First-principles data

PBEsol+SOC + Boltzmann transport gives O/IrAl(110), CsCl-type substrate, O coverage of 4.0 atoms/nm² after random deposition and anneal (average of 2 samples, 101 Å² surface supercell) (remark: the same calculation in r2SCAN missed its lab check on pure metals; a wider cell would probably scatter more) a degree of diffuse electron scattering, 1 - p (0 when purely specular) of 0.454, a dρ/d(1/t) per surface in the thick-film limit, averaged over transport directions of 19.70 μΩ cm nm, a (ρ_film − ρ0)·t/2 for a thick film with two identical surfaces, j ∥ [001] of 16.85 μΩ cm nm and a (ρ_film − ρ0)·t/2 for a thick film with two identical surfaces, j ∥ [1-10] of 22.44 μΩ cm nm. LAK + Boltzmann transport predicts that C54 TiSi2(001) with one adsorbed O atom per cell (157 Å² surface cell, with a the shortest axis and c the longest) (remark: the same calculation in r2SCAN missed its lab check on pure metals; the bare face reconstructs in this cell) has a degree of diffuse electron scattering, 1 - p (0 when purely specular) of 0.573, a dρ/d(1/t) per surface in the thick-film limit, averaged over transport directions of 9.37 μΩ cm nm, a (ρ_film − ρ0)·t/2 for a thick film with two identical surfaces, j ∥ [100] of 9.25 μΩ cm nm, a (ρ_film − ρ0)·t/2 for a thick film with two identical surfaces, j ∥ [010] of 9.51 μΩ cm nm, a non-specular (diffuse) scattering cross section per defect of 48.0 Å² and an increase in ρt over the clean surface, normalized to 1 defect per nm² of 7.85 μΩ cm nm. PBEsol + Boltzmann transport gives L10 TiAl(111) with one adsorbed F atom per cell (slab supercell with a 111 Å² surface area per side) (remark: the same calculation in r2SCAN missed its lab check on pure metals) a degree of diffuse electron scattering, 1 - p (0 when purely specular) of 0.872, a dρ/d(1/t) per surface in the thick-film limit, averaged over transport directions of 15.49 μΩ cm nm, a (ρ_film − ρ0)·t/2 for a thick film with two identical surfaces, j ∥ [1-10] of 12.41 μΩ cm nm, a (ρ_film − ρ0)·t/2 for a thick film with two identical surfaces, j ∥ [11-2] of 18.57 μΩ cm nm, a non-specular (diffuse) scattering cross section per defect of 3.1 Å² and an increase in ρt over the clean surface, normalized to 1 defect per nm² of 0.54 μΩ cm nm. r2SCAN + Boltzmann transport predicts that D513 Cu2Al3(11-20) with a flat, clean surface ((1×1) slab) (remark: this method missed its lab check on pure metals) has a degree of diffuse electron scattering, 1 - p (0 when purely specular) of 0.295, a dρ/d(1/t) per surface in the thick-film limit, averaged over transport directions of 8.37 μΩ cm nm, a (ρ_film − ρ0)·t/2 for a thick film with two identical surfaces, j ∥ [0001] of 11.29 μΩ cm nm, a (ρ_film − ρ0)·t/2 for a thick film with two identical surfaces, j ∥ [1-100] of 5.43 μΩ cm nm, a diffuse scattering fraction 1 - p before relaxation (0 for specular scattering) of 0.267 and a thickness-normalised excess resistivity Δρ·d for one surface of a thick film, 100% diffuse scattering of 28.42 μΩ cm nm. LAK + Boltzmann transport predicts that Al-terminated C2/m CuAl(001) roughened by a half-monolayer strip of its own atoms between two straight steps (cut with its top layer 0.22 Å above the next (Al) layer, termination variant 1, steps about 12.0 Å apart, 97 Å² surface cell, cell with β = 125°) (remark: the same calculation in r2SCAN missed its lab check on pure metals; the bare face reconstructs in a wider cell) has a degree of diffuse electron scattering, 1 - p (0 when purely specular) of 0.709, a dρ/d(1/t) per surface in the thick-film limit, averaged over transport directions of 16.67 μΩ cm nm, a Δρ·d per surface (thick-film limit, current along [010], parallel to the steps) of 7.54 μΩ cm nm and a size-effect resistivity increase × thickness for one surface (thick film, J ∥ [100], J ⊥ steps) of 25.66 μΩ cm nm. LAK + Boltzmann transport gives S-adsorbed fcc Ir(111), 1 S atom per simulation cell (slab supercell with a 102 Å² surface area per side) (remark: the same calculation in r2SCAN missed its lab check) a degree of diffuse electron scattering, 1 - p (0 when purely specular) of 0.709, a one surface's contribution to (ρ − ρ0)d in a thick film of 4.19 μΩ cm nm, a non-specular (diffuse) scattering cross section per defect of 23.6 Å² and an increase in ρt over the clean surface, normalized to 1 defect per nm² of 1.40 μΩ cm nm. PBEsol + Boltzmann transport predicts that Al-terminated θ-CuAl2(110) under a thin melt-quenched TiN layer (layer of 44 atoms per nm², mean of 2 samples, cut with its top layer 1.35 Å above the next (Al) layer, termination variant 1, 163 Å² surface cell) (remark: the same calculation in r2SCAN missed its lab check on pure metals; a learned potential made the layer; so thin a layer can crystallize, which makes the result depend on the cell) has a degree of diffuse electron scattering, 1 - p (0 when purely specular) of 0.924, a dρ/d(1/t) per surface in the thick-film limit, averaged over transport directions of 11.54 μΩ cm nm, a (ρ_film − ρ0)·t/2 for a thick film with two identical surfaces, j ∥ [001] of 10.76 μΩ cm nm and a (ρ_film − ρ0)·t/2 for a thick film with two identical surfaces, j ∥ [1-10] of 12.30 μΩ cm nm. PBEsol + Boltzmann transport gives Al-terminated D023 Al3Zr(001) with a flat, clean surface (cut with its top layer 2.14 Å above the next (Al/Zr) layer, primitive surface cell) (remark: the same calculation in r2SCAN missed its lab check on pure metals) a degree of diffuse electron scattering, 1 - p (0 when purely specular) of 0.048, a one surface's contribution to (ρ − ρ0)d in a thick film of 1.16 μΩ cm nm, a diffuse scattering fraction 1 - p before relaxation (0 for specular scattering) of 0.043 and a thickness-normalised excess resistivity Δρ·d for one surface of a thick film, 100% diffuse scattering of 24.36 μΩ cm nm. LAK + Boltzmann transport gives Pnma Rh2Si(010) roughened by 0.5 monolayer of its own atoms on random lattice sites (average of 2 samples, 80 Å² surface supercell) (remark: the same calculation in r2SCAN missed its lab check on pure metals; a wider cell would probably scatter more) a degree of diffuse electron scattering, 1 - p (0 when purely specular) of 0.709, a dρ/d(1/t) per surface in the thick-film limit, averaged over transport directions of 16.99 μΩ cm nm, a (ρ_film − ρ0)·t/2 for a thick film with two identical surfaces, j ∥ [100] of 22.54 μΩ cm nm and a (ρ_film − ρ0)·t/2 for a thick film with two identical surfaces, j ∥ [001] of 11.44 μΩ cm nm. PBEsol + Boltzmann transport predicts that O/PdSi(010), MnP-type substrate, O coverage of 8.0 atoms/nm² after random deposition and anneal (average of 2 samples, 137 Å² surface supercell) (remark: the same calculation in r2SCAN missed its lab check on pure metals) has a degree of diffuse electron scattering, 1 - p (0 when purely specular) of 0.898, a dρ/d(1/t) per surface in the thick-film limit, averaged over transport directions of 20.99 μΩ cm nm, a (ρ_film − ρ0)·t/2 for a thick film with two identical surfaces, j ∥ [100] of 15.22 μΩ cm nm and a (ρ_film − ρ0)·t/2 for a thick film with two identical surfaces, j ∥ [001] of 26.82 μΩ cm nm. LAK + Boltzmann transport gives the clean, flat bcc Mo(100) surface ((1×1) slab) (remark: the same calculation in r2SCAN missed its lab check; the bare face reconstructs in a wider cell) a degree of diffuse electron scattering, 1 - p (0 when purely specular) of 0.780, a one surface's contribution to (ρ − ρ0)d in a thick film of 10.48 μΩ cm nm, a diffuse scattering fraction 1 - p before relaxation (0 for specular scattering) of 0.702 and a thickness-normalised excess resistivity Δρ·d for one surface of a thick film, 100% diffuse scattering of 13.44 μΩ cm nm. r2SCAN + Boltzmann transport gives P-3m1 Pt2Al3(01-12) under a thin melt-quenched TiN layer (44 atoms/nm² layer, averaged over 2 samples, 151 Å² surface cell) (remark: this method missed its lab check on pure metals; a learned potential made the layer; so thin a layer can crystallize, which makes the result depend on the cell) a degree of diffuse electron scattering, 1 - p (0 when purely specular) of 0.868, a dρ/d(1/t) per surface in the thick-film limit, averaged over transport directions of 25.06 μΩ cm nm, a (ρ_film − ρ0)·t/2 for a thick film with two identical surfaces, j ∥ [2-1-10] of 19.02 μΩ cm nm and a (ρ_film − ρ0)·t/2 for a thick film with two identical surfaces, j ∥ [01-1-1] of 31.13 μΩ cm nm. LAK + Boltzmann transport gives CsCl-type NiAl(110) with one surface Al vacancy per cell (slab supercell with a 93 Å² surface area per side) (remark: the same calculation in r2SCAN missed its lab check on pure metals) a degree of diffuse electron scattering, 1 - p (0 when purely specular) of 0.508, a dρ/d(1/t) per surface in the thick-film limit, averaged over transport directions of 7.07 μΩ cm nm, a (ρ_film − ρ0)·t/2 for a thick film with two identical surfaces, j ∥ [001] of 5.36 μΩ cm nm, a (ρ_film − ρ0)·t/2 for a thick film with two identical surfaces, j ∥ [1-10] of 8.78 μΩ cm nm, a non-specular (diffuse) scattering cross section per defect of 26.2 Å² and an increase in ρt over the clean surface, normalized to 1 defect per nm² of 3.64 μΩ cm nm. r2SCAN + Boltzmann transport predicts that hcp Ru(0001) after random deposition of 7.9 C atoms per nm² and a subsequent anneal (average of 2 samples, 101 Å² surface supercell) (remark: this method missed its lab check) has a degree of diffuse electron scattering, 1 - p (0 when purely specular) of 0.810 and a one surface's contribution to (ρ − ρ0)d in a thick film of 5.79 μΩ cm nm. PBEsol + Boltzmann transport gives P-3m1 Pt2Al3(01-12) with one adsorbed O atom per cell (151 Å² surface cell) (remark: the same calculation in r2SCAN missed its lab check on pure metals) a degree of diffuse electron scattering, 1 - p (0 when purely specular) of 0.607, a dρ/d(1/t) per surface in the thick-film limit, averaged over transport directions of 17.35 μΩ cm nm, a (ρ_film − ρ0)·t/2 for a thick film with two identical surfaces, j ∥ [2-1-10] of 7.42 μΩ cm nm, a (ρ_film − ρ0)·t/2 for a thick film with two identical surfaces, j ∥ [01-1-1] of 27.56 μΩ cm nm, a non-specular (diffuse) scattering cross section per defect of 13.8 Å² and an increase in ρt over the clean surface, normalized to 1 defect per nm² of 3.95 μΩ cm nm. r2SCAN + Boltzmann transport gives clean, atomically flat fcc Cu(100) (slab supercell with a 102 Å² surface area per side) (remark: this method missed its lab check) a degree of diffuse electron scattering, 1 - p (0 when purely specular) of 0.006, a one surface's contribution to (ρ − ρ0)d in a thick film of 0.07 μΩ cm nm, a diffuse scattering fraction 1 - p before relaxation (0 for specular scattering) of 0.005 and a thickness-normalised excess resistivity Δρ·d for one surface of a thick film, 100% diffuse scattering of 11.41 μΩ cm nm. r2SCAN + Boltzmann transport predicts that Si-terminated MnP-type NiSi(001) roughened by 0.5 monolayer of its own atoms on random lattice sites (mean (n = 2), as-cut d12 = 0.59 Å from top layer to next (Ni) layer, surface cell A = 103 Å²) (remark: this method missed its lab check on pure metals; the bare face reconstructs in this cell) has a degree of diffuse electron scattering, 1 - p (0 when purely specular) of 0.637, a dρ/d(1/t) per surface in the thick-film limit, averaged over transport directions of 11.26 μΩ cm nm, a (ρ_film − ρ0)·t/2 for a thick film with two identical surfaces, j ∥ [010] of 15.98 μΩ cm nm and a (ρ_film − ρ0)·t/2 for a thick film with two identical surfaces, j ∥ [100] of 6.59 μΩ cm nm. PBEsol + Boltzmann transport predicts that thin melt-quenched RuO2 film on hcp Ru(10-10) (overlayer of 42 atoms/nm², averaged over 2 samples, substrate cut with a first interlayer spacing of 0.78 Å, surface cell area 92 Å²) (remark: the same calculation in r2SCAN missed its lab check; a learned potential made the layer) has a degree of diffuse electron scattering, 1 - p (0 when purely specular) of 0.780, a dρ/d(1/t) per surface in the thick-film limit, averaged over transport directions of 5.29 μΩ cm nm, a (ρ_film − ρ0)·t/2 for a thick film with two identical surfaces, j ∥ [1-210] of 7.19 μΩ cm nm and a (ρ_film − ρ0)·t/2 for a thick film with two identical surfaces, j ∥ [0001] of 3.40 μΩ cm nm. PBEsol + Boltzmann transport predicts that D019 Al3Y(0001) with one adsorbed N atom per cell (slab supercell with a 137 Å² surface area per side) (remark: the same calculation in r2SCAN missed its lab check on pure metals; includes a change of the whole surface's reconstruction) has a degree of diffuse electron scattering, 1 - p (0 when purely specular) of 0.708, a one surface's contribution to (ρ − ρ0)d in a thick film of 43.15 μΩ cm nm, a non-specular (diffuse) scattering cross section per defect of 51.7 Å² and an increase in ρt over the clean surface, normalized to 1 defect per nm² of 31.51 μΩ cm nm. LAK + Boltzmann transport predicts that fcc Rh(110) with one adsorbed C atom per cell (123 Å² surface cell) (remark: the same calculation in r2SCAN missed its lab check) has a degree of diffuse electron scattering, 1 - p (0 when purely specular) of 0.626, a dρ/d(1/t) per surface in the thick-film limit, averaged over transport directions of 3.72 μΩ cm nm, a (ρ_film − ρ0)·t/2 for a thick film with two identical surfaces, j ∥ [1-10] of 3.18 μΩ cm nm, a (ρ_film − ρ0)·t/2 for a thick film with two identical surfaces, j ∥ [001] of 4.26 μΩ cm nm, a non-specular (diffuse) scattering cross section per defect of 12.7 Å² and an increase in ρt over the clean surface, normalized to 1 defect per nm² of 0.75 μΩ cm nm. PBEsol+SOC + Boltzmann transport gives bcc W(100) surface with one O adatom per surface cell (slab supercell with a 161 Å² surface area per side) (remark: the same calculation in r2SCAN missed its lab check; the bare face reconstructs in this cell) a degree of diffuse electron scattering, 1 - p (0 when purely specular) of 0.529, a one surface's contribution to (ρ − ρ0)d in a thick film of 10.69 μΩ cm nm, a non-specular (diffuse) scattering cross section per defect of 17.1 Å² and an increase in ρt over the clean surface, normalized to 1 defect per nm² of 3.45 μΩ cm nm. r2SCAN + Boltzmann transport gives Si3N4/Rh(111) interface with fcc Rh and a thin melt-quenched Si3N4 layer (48 atoms/nm² layer, averaged over 2 samples, 100 Å² surface cell) (remark: this method missed its lab check; a learned potential made the layer) a degree of diffuse electron scattering, 1 - p (0 when purely specular) of 0.859 and a one surface's contribution to (ρ − ρ0)d in a thick film of 4.45 μΩ cm nm. PBEsol + Boltzmann transport gives Mo(211) (A2, bcc) with a thin melt-quenched SiC cap (44 atoms/nm² layer, averaged over 2 samples, 146 Å² surface cell) (remark: the same calculation in r2SCAN missed its lab check; a learned potential made the layer) a degree of diffuse electron scattering, 1 - p (0 when purely specular) of 0.749, a dρ/d(1/t) per surface in the thick-film limit, averaged over transport directions of 8.34 μΩ cm nm, a (ρ_film − ρ0)·t/2 for a thick film with two identical surfaces, j ∥ [1-1-1] of 7.25 μΩ cm nm and a (ρ_film − ρ0)·t/2 for a thick film with two identical surfaces, j ∥ [01-1] of 9.43 μΩ cm nm. r2SCAN + Boltzmann transport gives C adatom on CsCl-type ScAl(110), one per surface cell (slab supercell with a 128 Å² surface area per side) (remark: this method missed its lab check on pure metals; the bare face reconstructs in this cell; includes a change of the whole surface's reconstruction) a degree of diffuse electron scattering, 1 - p (0 when purely specular) of 0.301, a dρ/d(1/t) per surface in the thick-film limit, averaged over transport directions of 11.35 μΩ cm nm, a (ρ_film − ρ0)·t/2 for a thick film with two identical surfaces, j ∥ [001] of 11.35 μΩ cm nm, a (ρ_film − ρ0)·t/2 for a thick film with two identical surfaces, j ∥ [1-10] of 11.36 μΩ cm nm, a non-specular (diffuse) scattering cross section per defect of 33.3 Å² and an increase in ρt over the clean surface, normalized to 1 defect per nm² of 12.56 μΩ cm nm. r2SCAN + Boltzmann transport gives the rough (010) surface of MnP-type RhSi with 0.5 ML of self-adatoms on random lattice sites (average of 2 samples, 142 Å² surface supercell) (remark: this method missed its lab check on pure metals) a degree of diffuse electron scattering, 1 - p (0 when purely specular) of 0.821, a dρ/d(1/t) per surface in the thick-film limit, averaged over transport directions of 163.59 μΩ cm nm, a (ρ_film − ρ0)·t/2 for a thick film with two identical surfaces, j ∥ [100] of 286.92 μΩ cm nm and a (ρ_film − ρ0)·t/2 for a thick film with two identical surfaces, j ∥ [001] of 41.59 μΩ cm nm. LAK + Boltzmann transport predicts that fcc Cu(111) under a graphene monolayer (slab supercell with a 89 Å² surface area per side) (remark: the same calculation in r2SCAN missed its lab check; the layer has no moiré or disorder to scatter from) has a degree of diffuse electron scattering, 1 - p (0 when purely specular) of 0.203 and a one surface's contribution to (ρ − ρ0)d in a thick film of 2.38 μΩ cm nm. r2SCAN + Boltzmann transport predicts that N-adsorbed fcc Al(111), 1 N atom per simulation cell (slab supercell with a 111 Å² surface area per side) (remark: this method missed its lab check) has a degree of diffuse electron scattering, 1 - p (0 when purely specular) of 0.690, a one surface's contribution to (ρ − ρ0)d in a thick film of 6.54 μΩ cm nm, a non-specular (diffuse) scattering cross section per defect of 23.6 Å² and an increase in ρt over the clean surface, normalized to 1 defect per nm² of 2.24 μΩ cm nm. r2SCAN + Boltzmann transport predicts that D513 Cu2Al3(11-20) under a thin melt-quenched TiN layer (layer of 44 atoms per nm², mean of 2 samples, 142 Å² surface cell) (remark: this method missed its lab check on pure metals; a learned potential made the layer; so thin a layer can crystallize, which makes the result depend on the cell; a wider cell would probably scatter more) has a degree of diffuse electron scattering, 1 - p (0 when purely specular) of 0.835, a dρ/d(1/t) per surface in the thick-film limit, averaged over transport directions of 23.72 μΩ cm nm, a (ρ_film − ρ0)·t/2 for a thick film with two identical surfaces, j ∥ [0001] of 28.52 μΩ cm nm and a (ρ_film − ρ0)·t/2 for a thick film with two identical surfaces, j ∥ [1-100] of 18.90 μΩ cm nm. PBEsol + Boltzmann transport gives D019 Al3Y(0001) under a thin melt-quenched SiO2 layer (39 atoms/nm² layer, averaged over 2 samples, 137 Å² surface cell) (remark: the same calculation in r2SCAN missed its lab check on pure metals; a learned potential made the layer) a degree of diffuse electron scattering, 1 - p (0 when purely specular) of 0.758 and a one surface's contribution to (ρ − ρ0)d in a thick film of 46.18 μΩ cm nm. LAK + Boltzmann transport predicts that bcc W(110) under a thin melt-quenched SiO2 layer deposited with about 4 extra O atoms per nm² (layer of 44 atoms per nm², mean of 2 samples, 114 Å² surface cell) (remark: the same calculation in r2SCAN missed its lab check; a learned potential made the layer) has a degree of diffuse electron scattering, 1 - p (0 when purely specular) of 0.618, a dρ/d(1/t) per surface in the thick-film limit, averaged over transport directions of 10.09 μΩ cm nm, a (ρ_film − ρ0)·t/2 for a thick film with two identical surfaces, j ∥ [001] of 13.59 μΩ cm nm and a (ρ_film − ρ0)·t/2 for a thick film with two identical surfaces, j ∥ [1-10] of 6.58 μΩ cm nm. PBEsol + Boltzmann transport predicts that SiOCH/Ir(100) interface with fcc Ir and a thin melt-quenched SiOCH layer (47 atoms/nm² layer, averaged over 2 samples, 118 Å² surface cell) (remark: the same calculation in r2SCAN missed its lab check; a learned potential made the layer) has a degree of diffuse electron scattering, 1 - p (0 when purely specular) of 0.613 and a one surface's contribution to (ρ − ρ0)d in a thick film of 4.50 μΩ cm nm. r2SCAN + Boltzmann transport predicts that the Al-terminated θ-CuAl2(001) surface with one C adatom per supercell (slab supercell with a 144 Å² surface area per side) (remark: this method missed its lab check on pure metals) has a degree of diffuse electron scattering, 1 - p (0 when purely specular) of 0.500, a one surface's contribution to (ρ − ρ0)d in a thick film of 9.96 μΩ cm nm, a non-specular (diffuse) scattering cross section per defect of 46.1 Å² and an increase in ρt over the clean surface, normalized to 1 defect per nm² of 9.18 μΩ cm nm.